indium aluminum arsenide (InAl3As4) (P-43m), O interstitial defect (O(i)), chemically ordered alloy / r2SCAN / distance from the O atom to its nearest neighbour, Al (charge 0) 1.70 Å / distance from the O atom to its nearest neighbour, Al (charge -2) 1.86 Å